Simulation summary

According to r2SCAN's bands fitted to HSE06's (with spin-orbit coupling), Bi2ICl in No. 12 (temperature: 600, bands: hse06, doping: 20) has a HSE06+SOC band gap of the bands used (negative for band overlap) of 0.02 eV.